Q: What does r²SCAN give for La3Pd2Ge4 (C2/m)?
A: The plasma frequency is 2.55 eV, the rms Fermi velocity is 3.36 ×10⁵ m/s, the resistivity times mean free path is 28.5 ×10⁻¹⁶ Ω m², the lowest plasma frequency is 1.93 eV, the highest plasma frequency is 2.87 eV and the resistivity times mean free path along best axis is 23.0 ×10⁻¹⁶ Ω m².

Task: estimate the r²SCAN result for Rh$_2$Mg$_2$SrB (#123).
Answer: plasma frequency 3.90 eV, rms Fermi velocity 4.76 ×10⁵ m/s, resistivity times mean free path 17.5 ×10⁻¹⁶ Ω m², lowest plasma frequency 3.65 eV, highest plasma frequency 4.38 eV and resistivity times mean free path along best axis 15.2 ×10⁻¹⁶ Ω m²

Q: What does r²SCAN give for Sc3PdS (Cmcm)?
A: The plasma frequency is 2.41 eV, the rms Fermi velocity is 2.72 ×10⁵ m/s, the resistivity times mean free path is 23.9 ×10⁻¹⁶ Ω m², the lowest plasma frequency is 1.54 eV, the highest plasma frequency is 3.37 eV and the resistivity times mean free path along best axis is 13.1 ×10⁻¹⁶ Ω m².

Q: What does r²SCAN give for ZrNbAg (P4/nmm)?
A: The plasma frequency is 4.79 eV, the rms Fermi velocity is 4.55 ×10⁵ m/s, the resistivity times mean free path is 10.2 ×10⁻¹⁶ Ω m², the lowest plasma frequency is 3.95 eV, the highest plasma frequency is 5.16 eV and the resistivity times mean free path along best axis is 8.62 ×10⁻¹⁶ Ω m².

Task: estimate the r2SCAN+rVV10 result for InSb$_3$ (#38).
Answer: plasma frequency 4.87 eV, rms Fermi velocity 10.2 ×10⁵ m/s, resistivity times mean free path 23.9 ×10⁻¹⁶ Ω m², lowest plasma frequency 2.80 eV, highest plasma frequency 6.94 eV and resistivity times mean free path along best axis 13.0 ×10⁻¹⁶ Ω m²

Q: What does r²SCAN give for SrMoCoP2 (I-4m2)?
A: The plasma frequency is 2.04 eV, the rms Fermi velocity is 2.14 ×10⁵ m/s, the resistivity times mean free path is 28.3 ×10⁻¹⁶ Ω m², the lowest plasma frequency is 1.37 eV, the highest plasma frequency is 2.31 eV and the resistivity times mean free path along best axis is 22.6 ×10⁻¹⁶ Ω m².

Q: What does r²SCAN give for ZnCuPdMg$_3$Y$_3$ (#174)?
A: The plasma frequency is 3.69 eV, the rms Fermi velocity is 3.88 ×10⁵ m/s, the resistivity times mean free path is 15.6 ×10⁻¹⁶ Ω m², the lowest plasma frequency is 3.13 eV, the highest plasma frequency is 4.62 eV and the resistivity times mean free path along best axis is 9.43 ×10⁻¹⁶ Ω m².

Q: What does r²SCAN give for Al$_3$Ag$_4$Sr$_2$ (#69)?
A: The plasma frequency is 4.44 eV, the rms Fermi velocity is 5.83 ×10⁵ m/s, the resistivity times mean free path is 16.1 ×10⁻¹⁶ Ω m², the lowest plasma frequency is 4.30 eV, the highest plasma frequency is 4.61 eV and the resistivity times mean free path along best axis is 15.5 ×10⁻¹⁶ Ω m².

Q: What does r²SCAN give for Zn$_2$Pd$_2$Y (#11)?
A: The plasma frequency is 4.62 eV, the rms Fermi velocity is 5.54 ×10⁵ m/s, the resistivity times mean free path is 13.5 ×10⁻¹⁶ Ω m², the lowest plasma frequency is 3.72 eV, the highest plasma frequency is 5.22 eV and the resistivity times mean free path along best axis is 11.0 ×10⁻¹⁶ Ω m².

Q: What does r²SCAN give for Rh$_6$LaGeSb$_3$ (#187)?
A: The plasma frequency is 3.26 eV, the rms Fermi velocity is 3.70 ×10⁵ m/s, the resistivity times mean free path is 18.7 ×10⁻¹⁶ Ω m², the lowest plasma frequency is 3.10 eV, the highest plasma frequency is 3.34 eV and the resistivity times mean free path along best axis is 18.1 ×10⁻¹⁶ Ω m².

Task: estimate the r²SCAN result for Ru$_3$Zr$_2$Y (#123).
Answer: plasma frequency 5.14 eV, rms Fermi velocity 7.77 ×10⁵ m/s, resistivity times mean free path 15.1 ×10⁻¹⁶ Ω m², lowest plasma frequency 5.01 eV, highest plasma frequency 5.20 eV and resistivity times mean free path along best axis 14.9 ×10⁻¹⁶ Ω m²

Task: estimate the r²SCAN result for SnAlLa$_3$ (#12).
Answer: plasma frequency 1.52 eV, rms Fermi velocity 2.31 ×10⁵ m/s, resistivity times mean free path 55.2 ×10⁻¹⁶ Ω m², lowest plasma frequency 1.18 eV, highest plasma frequency 1.89 eV and resistivity times mean free path along best axis 40.1 ×10⁻¹⁶ Ω m²

Task: estimate the r²SCAN result for Cr$_3$Mn$_4$Se$_8$ (#166).
Answer: plasma frequency 1.86 eV, rms Fermi velocity 2.92 ×10⁵ m/s, resistivity times mean free path 43.8 ×10⁻¹⁶ Ω m², lowest plasma frequency 1.83 eV, highest plasma frequency 1.88 eV and resistivity times mean free path along best axis 43.6 ×10⁻¹⁶ Ω m²

Q: What does r²SCAN give for Ga$_8$Rh$_3$Ho$_3$ (#71)?
A: The plasma frequency is 3.12 eV, the rms Fermi velocity is 3.52 ×10⁵ m/s, the resistivity times mean free path is 20.1 ×10⁻¹⁶ Ω m², the lowest plasma frequency is 2.31 eV, the highest plasma frequency is 3.56 eV and the resistivity times mean free path along best axis is 16.3 ×10⁻¹⁶ Ω m².

Task: estimate the r²SCAN result for RhNiLaGe$_2$ (#129).
Answer: plasma frequency 3.67 eV, rms Fermi velocity 4.90 ×10⁵ m/s, resistivity times mean free path 18.3 ×10⁻¹⁶ Ω m², lowest plasma frequency 1.95 eV, highest plasma frequency 4.28 eV and resistivity times mean free path along best axis 13.4 ×10⁻¹⁶ Ω m²

Q: What does r²SCAN give for BiY$_6$As$_3$S$_2$ (#12)?
A: The plasma frequency is 3.87 eV, the rms Fermi velocity is 7.24 ×10⁵ m/s, the resistivity times mean free path is 24.5 ×10⁻¹⁶ Ω m², the lowest plasma frequency is 3.75 eV, the highest plasma frequency is 3.93 eV and the resistivity times mean free path along best axis is 23.1 ×10⁻¹⁶ Ω m².

Task: estimate the r²SCAN result for Mg8Rh2Ag (Cmmm).
Answer: plasma frequency 4.61 eV, rms Fermi velocity 5.86 ×10⁵ m/s, resistivity times mean free path 14.4 ×10⁻¹⁶ Ω m², lowest plasma frequency 3.90 eV, highest plasma frequency 5.66 eV and resistivity times mean free path along best axis 9.70 ×10⁻¹⁶ Ω m²

Task: estimate the r²SCAN result for AuPd$_5$As$_2$ (#71).
Answer: plasma frequency 4.21 eV, rms Fermi velocity 5.26 ×10⁵ m/s, resistivity times mean free path 15.2 ×10⁻¹⁶ Ω m², lowest plasma frequency 3.74 eV, highest plasma frequency 5.00 eV and resistivity times mean free path along best axis 11.3 ×10⁻¹⁶ Ω m²

Task: estimate the r²SCAN result for NbYC$_2$ (#62).
Answer: plasma frequency 2.83 eV, rms Fermi velocity 3.99 ×10⁵ m/s, resistivity times mean free path 26.3 ×10⁻¹⁶ Ω m², lowest plasma frequency 2.39 eV, highest plasma frequency 3.49 eV and resistivity times mean free path along best axis 19.5 ×10⁻¹⁶ Ω m²

Q: What does r²SCAN give for Mg4Pd3Au2 (C2/m)?
A: The plasma frequency is 6.31 eV, the rms Fermi velocity is 9.49 ×10⁵ m/s, the resistivity times mean free path is 12.1 ×10⁻¹⁶ Ω m², the lowest plasma frequency is 5.93 eV, the highest plasma frequency is 6.71 eV and the resistivity times mean free path along best axis is 11.0 ×10⁻¹⁶ Ω m².

Q: What does r²SCAN give for GaRhMg$_2$Ba (#123)?
A: The plasma frequency is 3.22 eV, the rms Fermi velocity is 5.20 ×10⁵ m/s, the resistivity times mean free path is 27.4 ×10⁻¹⁶ Ω m², the lowest plasma frequency is 2.83 eV, the highest plasma frequency is 3.89 eV and the resistivity times mean free path along best axis is 17.8 ×10⁻¹⁶ Ω m².

Q: What does r²SCAN give for τ-Co$_{21}$Hf$_2$B$_6$?
A: The plasma frequency is 2.85 eV, the rms Fermi velocity is 1.84 ×10⁵ m/s, the resistivity times mean free path is 16.2 ×10⁻¹⁶ Ω m² and the spin polarisation of current is 69 %.

Task: estimate the r²SCAN result for IrNiSi$_2$ (#26).
Answer: plasma frequency 3.69 eV, rms Fermi velocity 4.70 ×10⁵ m/s, resistivity times mean free path 17.7 ×10⁻¹⁶ Ω m², lowest plasma frequency 2.57 eV, highest plasma frequency 4.20 eV and resistivity times mean free path along best axis 12.8 ×10⁻¹⁶ Ω m²

Q: What does r²SCAN give for BiGa$_2$In$_4$ (#65)?
A: The plasma frequency is 7.07 eV, the rms Fermi velocity is 10.8 ×10⁵ m/s, the resistivity times mean free path is 11.2 ×10⁻¹⁶ Ω m², the lowest plasma frequency is 6.31 eV, the highest plasma frequency is 7.52 eV and the resistivity times mean free path along best axis is 10.1 ×10⁻¹⁶ Ω m².

Task: estimate the r²SCAN result for InPdPr (#189).
Answer: plasma frequency 3.47 eV, rms Fermi velocity 3.32 ×10⁵ m/s, resistivity times mean free path 16.9 ×10⁻¹⁶ Ω m², lowest plasma frequency 2.98 eV, highest plasma frequency 4.28 eV and resistivity times mean free path along best axis 10.7 ×10⁻¹⁶ Ω m²

Task: estimate the r²SCAN result for IrLi$_2$O$_4$ (#12).
Answer: plasma frequency 0.62 eV, rms Fermi velocity 1.15 ×10⁵ m/s, resistivity times mean free path 164 ×10⁻¹⁶ Ω m², lowest plasma frequency 0.16 eV, highest plasma frequency 0.94 eV and resistivity times mean free path along best axis 77.1 ×10⁻¹⁶ Ω m²

Task: estimate the r²SCAN result for Ga$_3$Rh$_2$ (#139).
Answer: plasma frequency 4.05 eV, rms Fermi velocity 3.80 ×10⁵ m/s, resistivity times mean free path 12.1 ×10⁻¹⁶ Ω m², lowest plasma frequency 2.56 eV, highest plasma frequency 4.62 eV and resistivity times mean free path along best axis 9.21 ×10⁻¹⁶ Ω m²

Task: estimate the r²SCAN result for Al$_8$Cu$_4$Ce (#139).
Answer: plasma frequency 3.78 eV, rms Fermi velocity 5.56 ×10⁵ m/s, resistivity times mean free path 20.6 ×10⁻¹⁶ Ω m², lowest plasma frequency 3.74 eV, highest plasma frequency 3.85 eV and resistivity times mean free path along best axis 19.0 ×10⁻¹⁶ Ω m²

Task: estimate the r²SCAN result for Ca2Pt5P2 (P4/mmm).
Answer: plasma frequency 2.64 eV, rms Fermi velocity 4.07 ×10⁵ m/s, resistivity times mean free path 32.9 ×10⁻¹⁶ Ω m², lowest plasma frequency 2.61 eV, highest plasma frequency 2.65 eV and resistivity times mean free path along best axis 31.9 ×10⁻¹⁶ Ω m²

Q: What does r²SCAN give for Au$_3$Zr$_3$Mg$_2$ (#193)?
A: The plasma frequency is 2.13 eV, the rms Fermi velocity is 2.60 ×10⁵ m/s, the resistivity times mean free path is 30.3 ×10⁻¹⁶ Ω m², the lowest plasma frequency is 1.69 eV, the highest plasma frequency is 2.81 eV and the resistivity times mean free path along best axis is 18.9 ×10⁻¹⁶ Ω m².

Q: What does r²SCAN give for AuZnAl (F-43m)?
A: The plasma frequency is 8.81 eV, the rms Fermi velocity is 12.8 ×10⁵ m/s and the resistivity times mean free path is 8.31 ×10⁻¹⁶ Ω m².

Q: What does r²SCAN give for ZrNb2Tc3 (P4/mmm)?
A: The plasma frequency is 5.75 eV, the rms Fermi velocity is 7.68 ×10⁵ m/s, the resistivity times mean free path is 12.3 ×10⁻¹⁶ Ω m², the lowest plasma frequency is 5.17 eV, the highest plasma frequency is 6.02 eV and the resistivity times mean free path along best axis is 11.6 ×10⁻¹⁶ Ω m².